DFT results

r2SCAN run on NaBH₄ in #137, (210) slab finished: surface energy = 0.17 J/m2
r2SCAN run on Si₇C in #215 finished: bulk modulus = 113 GPa
the RPA on two polymorphs run on rock-salt SrTe in Fm-3m finished: correction by the RPA to the energy above the start = 0.0 meV per atom, energy above the start by the RPA = 0.0 meV per atom
DD-RSH-CAM with spin-orbit coupling run on Sc₂Ge₂TeF₁₃ in #2 finished: theoretical excess of the least direct gap over the band gap by DD-RSH-CAM = 0.00 eV
r2SCAN+rVV10 run on CuNi₄Se₅ in #160 finished: formation energy = -0.30 eV/atom
r2SCAN+U run on Mg₁₁Mn₇V₆O₂₄ in #115 finished: bulk modulus = 170 GPa
HSE06 run on Cu₂MgZrS₄ in #82 finished: theoretical band gap = 2.56 eV
r2SCAN+U+rVV10 run on Cs₂NaLuAl₂V₈Si₁₄O₄₆ in #3 finished: net magnetic moment = 0.00 μB/atom
r2SCAN run on NiRh₇S₁₂ in #1 (remark: the magnetic order is undecided) finished: largest atomic moment = 0.82 μB, magnetisation = 0.04 T, size of the spin polarisation at Fermi level = 93 %, lead of parallel spins over the best other order = 3 meV per magnetic atom
r2SCAN+rVV10 run on GeW₂S₆ in #14 finished: net magnetic moment = 0.00 μB/atom
r2SCAN run on LaCrC₂ in #194 finished: net magnetic moment = 0.00 μB/atom
r2SCAN+rVV10 run on Co₂NbTe₆ in #164 finished: density = 7.52 g/cm³, energy above competing phases = 29 meV/atom, cohesive energy = 3.81 eV/atom, states at Fermi level = 0.47 per eV per atom
r2SCAN+U run on SrNiHf₂O₆ in #19 finished: volume = 12.8 Å³/atom
r2SCAN run on Ti₃Mn₃GeSi₂ in #174 finished: bulk modulus = 121 GPa
r2SCAN run on MgTa₂N₄ in #62 finished: net magnetic moment = 0.00 μB/atom
r2SCAN run on YAu₃O₃ in #214 finished: density = 8.60 g/cm³, energy above competing phases = 310 meV/atom, cohesive energy = 4.45 eV/atom
r2SCAN+rVV10 run on LaYGa₂O₆ in #31 finished: density = 6.77 g/cm³, energy above competing phases = 25 meV/atom, cohesive energy = 6.22 eV/atom
r2SCAN run on Ti6CuGa in I4/mmm finished: density = 5.43 g/cm³, energy above competing phases = 20 meV/atom, cohesive energy = 4.55 eV/atom, states at Fermi level = 0.74 per eV per atom
r2SCAN run on BaAl2Ge in Cmcm finished: theoretical band gap = 0.00 eV
r2SCAN run on Cs₁₂P₄O₃Se₅S₈ in #1 finished: net magnetic moment = 0.00 μB/atom
r2SCAN+rVV10 run on SrInRuO5 in P212121 finished: density = 6.33 g/cm³, energy above competing phases = 28 meV/atom, cohesive energy = 5.15 eV/atom
r2SCAN run on IrSiO₄ in #4 finished: volume = 11.4 Å³/atom
r2SCAN run on Ag₂Zn₃O₄ in #164 finished: net magnetic moment = 0.00 μB/atom
PBEsol run on Ti₂MnZnAl₄ in #123 finished: density = 4.64 g/cm³, energy above competing phases = 34 meV/atom, states at Fermi level = 0.55 per eV per atom